orthorhombic Au1 Pt1 (Cmmm), (100) slab, thickness t = 5.6 Å by vdW-DF3-opt1 => vacuum work function 5.4 eV